crystal; space group; case; theory; result
Sc₃SiTe₂; C2/m, no. 12; I-on-Te substitution (I_Te) (site 2 of 3), 1/12 substitution; TASK; density of states within about 0.4 eV of the Fermi level 0.409 states/eV per atom
IrAl₅; I4/mcm, no. 140; neutral H in an interstitial position (Hᵢ), simulation box of 24 atoms; r²SCAN+SOC; density of states within about 0.4 eV of the Fermi level 0.238 states/eV per atom
Ti₂SiMoC₄; P3m1, no. 156; N-on-C substitution (N_C) (next to 1 Si and 3 Ti), 1/16 substitution; r2SCAN; density of states within about 0.4 eV of the Fermi level 0.336 states/eV per atom
Ti₃S₄Se₂; P3m1, no. 156; Te-on-Se substitution (Te_Se) (site 2 of 2), 1/8 substitution; vdW-DF-cx; density of states within about 0.4 eV of the Fermi level 0.309 states/eV per atom
Ti₅SbP₂; I4/mcm, no. 140; -; rMS-RPBEl; density of states within about 0.4 eV of the Fermi level 0.631 states/eV per atom
Ti₃WSi₈; C222, no. 21; neutral Ti vacancy (V_Ti) (site 1 of 2), simulation box of 24 atoms; HSE06; density of states within about 0.4 eV of the Fermi level 0.235 states/eV per atom
L1₂-ordered Pt₃Ag; -; Ti-on-Ag substitution (Ti_Ag), 1/8 substitution; AM05+SOC; density of states within about 0.4 eV of the Fermi level 0.922 states/eV per atom
Sc₃PtC; Imma, no. 74; neutral Pt on the Sc site (Pt_Sc) (15-fold site), simulation box of 30 atoms; r²SCAN-L; density of states within about 0.4 eV of the Fermi level 0.689 states/eV per atom
NbW2SSe5; Cm; -; rev-vdW-DF2; density of states within about 0.4 eV of the Fermi level 0.379 states/eV per atom
LaRh2P2; Fmmm; Te substituting for P (4-fold site), 1 in 12; HISS; density of states within about 0.4 eV of the Fermi level 0.292 states/eV per atom
Si₅C; P2/m, no. 10; neutral Si vacancy (V_Si) (site 5 of 5), simulation box of 48 atoms; PBEsol; density of states within about 0.4 eV of the Fermi level 0.155 states/eV per atom
YPdGa₂; Cmcm, no. 63; neutral Y on the Pd site (Y_Pd), simulation box of 32 atoms; HISS; density of states within about 0.4 eV of the Fermi level 0.319 states/eV per atom
Ta₄Nb₄Ru; I4/mmm, no. 139; -; PBEsol; "density of states within about 0.4 eV of the Fermi level 0.995 states/eV per atom; energy of mixing from Ta8Ru and Nb8Ru in the I4/mmm structure 25.51 meV/atom"
Pd₂₀Te₇; R-3, no. 148; B-on-Te substitution (B_Te) (12-fold site), 1/7 substitution; PBEsol; density of states within about 0.4 eV of the Fermi level 0.473 states/eV per atom
Ta₄W₅; I4/mmm, no. 139; vanadium-on-W substitution (next to 8 W), 1/15 substitution; r2SCAN; density of states within about 0.4 eV of the Fermi level 0.735 states/eV per atom
L10 AuCu; -; Lu-on-Au substitution (Lu_Au), 1/16 substitution; HSE06; density of states within about 0.4 eV of the Fermi level 0.254 states/eV per atom